According to r²SCAN, an O vacancy near the interface of amorphous Al2O3 on amorphous SiO2 (1.2 Å into the amorphous Al2O3 from interface 2, total charge +1, reaction: H in the O vacancy → the vacancy + H on a nearby anion) (remark: one path at one site in one model; may include a change elsewhere in the stack; not checked against measurements) has a reaction energy ΔE_r (E_FS − E_IS) of 1.43 eV.